Simulation summary

Calculations on monoclinic HfZr₂SiO₈ in Cm, #8 (same cell size and shape as HfZr₂TiO₈) with WC yield an effective mass of electrons of 0.93 m₀. With PBEsol, we obtain for orthorhombic Mg₄CdO₅ in Immm, #71 (under 8 GPa) an effective mass of electrons of 0.34 m₀. With rev-vdW-DF2, we obtain for orthorhombic Al₃B₅N₈ in Pmm2, #25 an effective mass of electrons of 0.68 m₀. Calculations on rhombohedral LiGaS₂ in R3m, #160 with optB88-vdW yield an effective mass of electrons of 0.19 m₀. Calculations on YScGa2O6 in P-3m1 with r2SCAN yield an effective mass of electrons of 0.37 m₀. Calculations on a 2D form of SnCdSe₂ (same cell size and shape as SnHgSe₂) with SCAN yield an effective mass of electrons of 0.31 m₀. Calculations on cubic In₃GaP₄ in P4̄3m, #215 (ε_biax = -1% in the (001) plane) with PBEsol yield an effective mass of electrons of 0.07 m₀. With LDA, we obtain for Mg3Cd2ZnSe6 in P1 (P1 order with 60% unlike pairs) an effective mass of electrons of 0.12 m₀. Calculations on orthorhombic GaScN₂ in Pmc2₁, #26 (same cell size and shape as GaAlN₂) with PBE yield an effective mass of electrons of 0.38 m₀. Calculations on wurtzite MgO in P6₃mc, #186 (same cell size and shape as ZnO) with PBEsol yield an effective mass of electrons of 0.34 m₀. Calculations on tetragonal KMgSb in P4/nmm, #129 (ε_biax = -4.5% in the (001) plane) with PBEsol (remark: doubtful: the result may have an error that comes from the set-up or the analysis) yield an effective mass of electrons of 0.21 m₀. Calculations on monoclinic SnSiO₄ in C2, #5 (+3% uniaxial deformation along [001], cell otherwise fixed) with PBE yield an effective mass of electrons of 0.68 m₀. With GFN1-xTB (tight binding), we obtain for ZrTi3O8 in C222 (remark: doubtful) an effective mass of electrons of 1.25 m₀. Calculations on trigonal MgZn₃O₄ in P3m1, #156 (ε_biax = -2.25% in the (101̄0) plane) with PBE yield an effective mass of electrons of 0.20 m₀. With LDA (VWN), we obtain for rhombohedral MgBeSe₂ in R3̄m, #166 an effective mass of electrons of 0.31 m₀. With PBE, we obtain for monoclinic MgGeN₂ in P2₁/c, #14 an effective mass of electrons of 0.23 m₀.